Simulation summary

r²SCAN run on Sc6Zr3In in P21/m finished: Bader partial charge averaged over Sc sites = 0.97 e, Bader partial charge averaged over Zr sites = -1.38 e, Bader partial charge averaged over In sites = -1.68 e
r²SCAN run on Pd7Bi2 in P42/mnm finished: Bader partial charge averaged over Pd sites = -0.19 e, Bader partial charge averaged over Bi sites = 0.66 e
r²SCAN run on MgAl2 in Fd-3m finished: Bader partial charge averaged over Mg sites = 1.53 e, Bader partial charge averaged over Al sites = -0.77 e
r²SCAN run on V4Mo2Cr3 in P-3m1 finished: Bader partial charge averaged over V sites = 0.54 e, Bader partial charge averaged over Mo sites = -0.85 e, Bader partial charge averaged over Cr sites = -0.16 e
r²SCAN run on Sc5Al3C4 in P4/mbm finished: Bader partial charge averaged over Sc sites = 1.64 e, Bader partial charge averaged over Al sites = 0.73 e, Bader partial charge averaged over C sites = -2.59 e
r²SCAN run on FrBa2Zn2F9 in R3m finished: Bader partial charge averaged over Fr sites = 0.94 e, Bader partial charge averaged over Ba sites = 1.74 e, Bader partial charge averaged over Zn sites = 1.49 e, Bader partial charge averaged over F sites = -0.82 e
r²SCAN run on ScHf3N2 in P-3m1 finished: Bader partial charge averaged over Sc sites = 1.52 e, Bader partial charge averaged over Hf sites = 0.82 e, Bader partial charge averaged over N sites = -1.99 e
r²SCAN run on CuCo4AlSe8 in F-43m finished: Bader partial charge averaged over Cu sites = 0.44 e, Bader partial charge averaged over Co sites = 0.63 e, Bader partial charge averaged over Al sites = 2.18 e, Bader partial charge averaged over Se sites = -0.64 e
r²SCAN run on KBe2ScF8 in C2/m finished: Bader partial charge averaged over K sites = 0.93 e, Bader partial charge averaged over Be sites = 1.78 e, Bader partial charge averaged over Sc sites = 2.29 e, Bader partial charge averaged over F sites = -0.85 e
r²SCAN run on Ba6SrZr(BO3)6 in R-3 finished: Bader partial charge averaged over Ba sites = 1.63 e, Bader partial charge averaged over Sr sites = 1.66 e, Bader partial charge averaged over Zr sites = 2.71 e, Bader partial charge averaged over B sites = 2.39 e, Bader partial charge averaged over O sites = -1.58 e
r2SCAN+U run on K3Fe(SO4)3 in R-3 finished: Bader partial charge averaged over K sites = 0.90 e, Bader partial charge averaged over Fe sites = 2.06 e, Bader partial charge averaged over S sites = 4.08 e, Bader partial charge averaged over O sites = -1.42 e
r2SCAN+rVV10 run on C8H7NO2 in P21 finished: Bader partial charge averaged over C sites = 0.35 e, Bader partial charge averaged over H sites = 0.15 e, Bader partial charge averaged over O sites = -1.22 e, Bader partial charge averaged over N sites = -1.36 e
r²SCAN run on scheelite-type gadolinium vanadate finished: Bader partial charge averaged over Gd sites = 2.26 e, Bader partial charge averaged over V sites = 2.30 e, Bader partial charge averaged over O sites = -1.14 e
r²SCAN run on La4PN2 in Cmcm finished: Bader partial charge averaged over La sites = 1.37 e, Bader partial charge averaged over P sites = -1.86 e, Bader partial charge averaged over N sites = -1.82 e
r²SCAN run on Ti4NbRu3 in Pmmm finished: Bader partial charge averaged over Ti sites = 1.27 e, Bader partial charge averaged over Nb sites = -0.36 e, Bader partial charge averaged over Ru sites = -1.58 e
r²SCAN run on SrCa15 in P4/mmm finished: Bader partial charge averaged over Sr sites = 0.87 e, Bader partial charge averaged over Ca sites = -0.05 e
r2SCAN+rVV10 run on Ca6Se5S in C2/m finished: Bader partial charge averaged over Ca sites = 1.50 e, Bader partial charge averaged over Se sites = -1.49 e, Bader partial charge averaged over S sites = -1.54 e
r²SCAN run on ScMnSb2 in P4/nmm finished: Bader partial charge averaged over Sc sites = 1.52 e, Bader partial charge averaged over Mn sites = 0.46 e, Bader partial charge averaged over Sb sites = -0.99 e
r²SCAN run on Na6CdO4 in P42/nmc finished: Bader partial charge averaged over Na sites = 0.83 e, Bader partial charge averaged over Cd sites = 1.02 e, Bader partial charge averaged over O sites = -1.50 e
r2SCAN+U run on Pu2BrF4 in R-3m finished: Bader partial charge averaged over Pu sites = 2.00 e, Bader partial charge averaged over Br sites = -0.75 e, Bader partial charge averaged over F sites = -0.82 e
r²SCAN run on Sr2PdAu3Al4 in P-4m2 finished: Bader partial charge averaged over Sr sites = 1.41 e, Bader partial charge averaged over Pd sites = -1.51 e, Bader partial charge averaged over Au sites = -2.48 e, Bader partial charge averaged over Al sites = 1.53 e
r2SCAN+rVV10 run on RbKNbCl6 in P-31c finished: Bader partial charge averaged over Rb sites = 0.88 e, Bader partial charge averaged over K sites = 0.87 e, Bader partial charge averaged over Nb sites = 2.22 e, Bader partial charge averaged over Cl sites = -0.66 e
r2SCAN+rVV10 run on Ba2SbO2SI in P21/m finished: Bader partial charge averaged over Ba sites = 1.56 e, Bader partial charge averaged over Sb sites = 1.55 e, Bader partial charge averaged over O sites = -1.35 e, Bader partial charge averaged over S sites = -1.20 e, Bader partial charge averaged over I sites = -0.77 e
r2SCAN+U run on Cs2CuFe3F12 in P-1 finished: Bader partial charge averaged over Cs sites = 0.95 e, Bader partial charge averaged over Cu sites = 1.44 e, Bader partial charge averaged over Fe sites = 1.97 e, Bader partial charge averaged over F sites = -0.77 e